Computed values

Within transition-state theory on rev-vdW-DF2//r2SCAN+rVV10, the reaction O-H* + InCp → O-In* + CpH (InCp = (cyclopentadienyl)indium) at a full inhibitor layer of (dimethylamino)trimethylsilane (bound by SiMe3(NMe2) + H* → SiC3H9* + C2H7N; 2.5 per nm²) on a-HfO2 slab with 6.7 surface OH per nm² (1.19 nm² cell, gas at 10 Pa) (remark: not checked against measurements; one patch of a glass that a learned potential made; with estimated vibrations) is found to have a log₁₀ of the net reaction rate per surface site (s⁻¹) at 150 °C, side reactions ignored of -6.7, a log₁₀ of the net reaction rate per surface site (s⁻¹) at 250 °C, side reactions ignored of -5.3 and a log₁₀ of the net reaction rate per surface site (s⁻¹) at 350 °C, side reactions ignored of -4.4. The reaction [C6H17N2Si]* + HfCp2Me2 → Me* + [C6H17N2Si]Hf(C5H5)2Me* (HfCp2Me2 = bis(cyclopentadienyl)dimethylhafnium) at a full inhibitor layer of bis(dimethylamino)dimethylsilane (bound by SiMe2(NMe2)2 → SiC6H17N2* + ½ H2; 1.9 per nm²), less one molecule per cell, on pristine Ru(0001) (1.57 nm² cell, gas at 10 Pa) was studied in transition-state theory on rev-vdW-DF2//r2SCAN+rVV10 (remark: not checked against measurements; from a constrained structure, not a true saddle; the product can fall back, so it assumes a further step that takes 1 s; with estimated vibrations), where its log₁₀ of the net reaction rate per surface site (s⁻¹) at 150 °C, side reactions ignored equals -18.5, its log₁₀ of the net reaction rate per surface site (s⁻¹) at 250 °C, side reactions ignored equals -17.0 and its log₁₀ of the net reaction rate per surface site (s⁻¹) at 350 °C, side reactions ignored equals -16.6. The reaction [C5H14NSi]* + Si2Cl6 → Cl* + [C5H14NSi]Si(SiCl3)Cl2* at a full inhibitor layer of (dimethylamino)trimethylsilane (bound by SiMe3(NMe2) → SiC5H14N* + ½ H2; 2.0 per nm²) on pristine W(110) (1.48 nm² cell, gas at 10 Pa) was studied in transition-state theory on rev-vdW-DF2//r2SCAN+rVV10 (remark: not checked against measurements; an unconfirmed saddle; the product can fall back, so it assumes a further step that takes 1 s; with estimated vibrations), where its log₁₀ of the net reaction rate per surface site (s⁻¹) at 250 °C, side reactions ignored equals -14.2, its log₁₀ of the net reaction rate per surface site (s⁻¹) at 400 °C, side reactions ignored equals -14.2 and its log₁₀ of the net reaction rate per surface site (s⁻¹) at 550 °C, side reactions ignored equals -14.2. Within transition-state theory on rev-vdW-DF2//r2SCAN+rVV10, the reaction Ru(tmm)(CO)3 → Ru(tmm)(CO)2* + CO* (Ru(tmm)(CO)3 = tricarbonyl(trimethylenemethane)ruthenium) at a full inhibitor layer of aniline (bound by aniline → C6H6N* + ½ H2; 3.9 per nm²) on pristine Cu(100) (1.01 nm² cell, gas at 10 Pa) (remark: not checked against measurements; a surface atom is drawn up, over an unknown barrier; from a constrained structure, not a true saddle; the product can fall back, so it assumes a further step that takes 1 s; with estimated vibrations) is found to have a log₁₀ of the net reaction rate per surface site (s⁻¹) at 150 °C, side reactions ignored of -35.8, a log₁₀ of the net reaction rate per surface site (s⁻¹) at 250 °C, side reactions ignored of -31.4 and a log₁₀ of the net reaction rate per surface site (s⁻¹) at 350 °C, side reactions ignored of -28.4.